Calculated properties

- dissociative attachment process e + ZrBr3 → Br + ZrBr2⁻ in the gas phase: CCSD(T)//ωB97X-D3(BJ) (remark: not checked against measurements; a ground state's spin is unsure) thermochemical threshold energy at 0 K 2.92 eV
- gas-phase dissociative electron attachment e⁻ + Ta(NtBu)(OH)2 → Ta(OH)2⁻ + NtBu: B2GP-PLYP-D3(BJ)//ωB97X-D3(BJ) (remark: not checked against measurements; spin-contaminated) thermochemical threshold energy at 0 K 5.62 eV